Computed values

Compound, Symmetry, Theory, Volume [Å³/atom]
Sr2BaBN3, P4/mmm, DFT (PBEsol), 18.6